## reactant complex of the gas-phase reaction Ru(cymene) + Si(OH)3(Si(OH)3) → Ru(Si(OH)3)2(cymene), triplet; second reactant: a molecular model of an oxygen vacancy, which is an Si-Si bond; surface modeled: silica; cymene: p-cymene
ωB97X-D3(BJ) results
Ru-O distance (additional bond between the two reactants): 2.25 Å
Ru-O Mayer bond order (additional bond between the two reactants): 0.24
total Hirshfeld charge on the first reactant's atoms: 0.07 e
net spin population on the first reactant's atoms: 1.86